First-principles data

compound; space group; case; functional; remark; binding-energy shift of the Cd 3d photoemission peak from its position in the defect-free material [eV]
zinc-blende CdTe; F-43m; vacancy of Cd next to interstitial H, charge +1, atom: Cd with 3 Te at 2.75 to 2.77 Å, 5.1 Å from the defect; HSE06 ΔSCF on r2SCAN geometries; such values missed their lab check, which had only other elements; 0.70